## unsupported 6-cation-layer HfO2 (001) slab cleaved from the monoclinic P21/c phase, 2×1 cell, bare, doped with 1 Si for Hf per 53 Å² cell, dopants in the middle layers
r2SCAN+rVV10 results
remark: not checked against measurements
solution energy (taking up α-cristobalite and giving off monoclinic HfO2): 1.654 eV per Si
magnitude of the change on doping in the vacuum-level step: 0.13 eV